DFT results

With HSE06 on r2SCAN geometries, we obtain for a Zn atom (bonded to 5 O; 2.48 Å from the defect) at interstitial H (charge +1; as a hydroxyl; nearest metals Zn at 2.5 Å, Zn at 2.6 Å, In at 2.7 Å, Zn at 2.9 Å and Zn at 3.0 Å) in non-crystalline InGaZnO₄ formed by cooling at 3 kelvin per picosecond (remark: such values missed their lab check; a learned potential made the glass) a ⁶⁷Zn quadrupole coupling constant (C_Q) of -13.5 MHz.

With PBEsol, we obtain for N-substituted m-phase ZrO₂ (P21/c) with an anion-site N fraction of 3.12% and a compensating O-vacancy fraction of 1.56% (clamped to the polar phase's (001) plane at 0% biaxial strain, in its own lowest orientation, Zr32O61N2 cell) (remark: not checked against measurements) a shortest cell edge in the pseudocubic setting of 5.054 Å, an intermediate axis length of the pseudocubic unit cell of 5.252 Å and a longest pseudocubic lattice constant of 5.302 Å.

Calculations on CH₃CH(CH₃)NCHCHNH* on Ni/Si-terminated NiSi(111) with rev-vdW-DF2 (remark: the surface itself rearranges) yield a nearest surface Si distance from adsorbate N of 1.77 Å, a nearest surface Si distance from adsorbate C of 1.93 Å, a nearest surface Ni distance from adsorbate N of 2.09 Å, a length of the longest C-C bond within the adsorbed species of 1.55 Å and a longest C-N bond length in the adsorbate of 1.49 Å.

With r2SCAN+rVV10, we obtain for the reaction N-H* + AlHMe2 → N-AlHMe* + CH4 (AlHMe2 = hydridodimethylaluminium) on non-crystalline Si₃N₄ with 4.3 surface NH₂ and 4.3 surface NH per square nanometer (1.16 nm² cell) (remark: one patch of a glass that a learned potential made; the slab has a lower form) a dTS(H–C) of the bond formed in the reaction of 1.40 Å, a dTS(Al–N) of the bond formed in the reaction of 1.85 Å, a N–H separation at the saddle point for the bond that breaks of 1.34 Å, an Al–C separation at the saddle point for the bond that breaks of 2.17 Å and a lower limit on the imaginary-mode wavenumber at the TS of 1128 cm-1.

With optB88-vdW//r2SCAN+rVV10, we obtain for aniline adsorbed on Ir(111) (clean surface) (1.02 nm² cell) (remark: not checked against measurements) an energy change on adsorption of the intact molecule (negative if bound) of -2.13 eV.

With RPBE + dilute-defect thermodynamics, we obtain for Al vacancy in Al2Lu (Fd-3m) (remark: not checked against measurements) a low-T effective defect formation energy, E_f^eff, for the on-stoichiometry crystal of 1.48 eV.

Calculations on the ligand transfer F* + Si(CH3)3(NMe2) → NMe2* + SiF(CH3)3, which hands NMe2 to a top Al atom (originally bonded to 3 O and 3 F) on fluorinated α-Al₂O₃(0001) with 15.3×10¹⁴ F/cm² (1.37 nm² cell) with r2SCAN+rVV10 (remark: a surface atom is also pulled from its site; the product has a lower form) yield a change in zero-point energy from the separated reactants to the separated products of -0.01 eV.

Calculations on a Pt-for-C substitution in 4H-SiC (4H polytype, quasi-cubic (k) C site, neutral, 1e20 defects/cm³, averaged over directions) with r2SCAN + T-matrix and Boltzmann transport (remark: this method missed its lab check) yield a lattice thermal conductivity (LTC) at T = 200 K of 149 W/mK, a lattice thermal conductivity (LTC) at T = 400 K of 93.8 W/mK and a lattice thermal conductivity (LTC) at T = 600 K of 71.6 W/mK.

Calculations on the gas-phase dissociative ionization e⁻ + LaMe2 → LaMe + CH3⁺ + 2 e⁻ with ωB97M-V//ωB97X-D3(BJ) (remark: not checked against measurements) yield a thermochemical threshold at 0 K of 12.24 eV.

With RPBE//r2SCAN+rVV10, we obtain for the reaction MeSO3H → CH3SO2* + HO* (MeSO3H = methanesulfonic acid) on TiN(100) (clean surface) (1.16 nm² cell) (remark: not checked against measurements) a reaction energy before product desorption, relative to the separated reactants of -2.75 eV.

With r2SCAN-D4/SMD//B3LYP-D4, we obtain for Si–O bond cleavage in Si(OSiH₃)₂(OH)-OSiH₃ (a cluster model of SiO₂) by H₃PO₄ in aqueous solution (3 further explicit waters, etchant at 1 mol/L, associative path) (remark: this method missed its lab check) a Gibbs free energy of association of the separated reactants into the reactant complex at 25 °C of 17.4 kJ/mol, a G_rel of the intermediate (adduct, 25 °C, separated reactants as reference) of 72.6 kJ/mol, a Gibbs energy of the Si–O cleavage transition state (TS2) at 25 °C measured from the reactants at infinite separation of 74.3 kJ/mol and a ΔGPC relative to isolated reactants (T = 25 °C) of 26.4 kJ/mol.

Calculations on the gas-phase reaction of Fe(CO)₄ with H₂ giving the oxidative-addition product FeH₂(CO)₄ with ωB97M-V on a saddle from the learned potential OrbMol-v2 (remark: not checked against measurements; DFT didn't confirm this saddle) yield a transition-state electronic energy relative to the separated reactants (triplet path) of 161.8 kJ/mol.

Calculations on Se on O's site in bixbyite In2O3 (Ia-3) (in its lowest form at each charge) with HSE06 (remark: not checked against measurements) yield an Ω_rel at q = 0 of 18.1 Å^3, a biaxial strain coefficient of the defect formation energy ((001) plane, tensile positive), lowest value over all orientations, charge state 0 of -228 meV/%, a (dE_f/dε_∥)_max over orientations, (001) biaxial strain, tension positive, q = 0 of -150 meV/%, a minimum ∂E_form/∂ε over orientations, uniaxial tension along [110] with lateral relaxation, charge state 0 of -133 meV/% and a strain derivative of the defect formation energy for uniaxial stress along [110] (tensile strain positive), charge state 0, maximum over defect orientations of -13 meV/%.

Calculations on the aqueous oxidation of the Si-Ge bond of SiH2(GeH3)-GeH3 (a cluster model of SiGe) by H2O2 (3 further explicit waters, etchant at 1 mol/L, multistep oxidation) with ωB97M-V/C-PCM//B3LYP-D4 (remark: this method missed its lab check; the change with temperature is unreliable; ωB97M-V's barriers for Ge and SiGe are far above those from measured etch rates) yield a log10(k_Eyring/s⁻¹) per bond at 80 °C with 1 mol/L etchant of -9.0.

Calculations on the gas-phase dissociative ionization e⁻ + SiMe2(NEtMe) → SiMe2 + NEtMe⁺ (rearranged) + 2 e⁻ with r2SCAN-D4//ωB97X-D3(BJ) (remark: not checked against measurements) yield a thermochemical threshold at 0 K of 8.31 eV.

With HSE06, we obtain for Sr and Zr co-doped wurtzite GaN (25% and 25% of cation sites, respectively) (stress-free, one quasi-random Ga24Sr12Zr12N48 cell) (remark: this method missed its lab check) a calculated energy band gap (counting any defect levels) of 2.27 eV.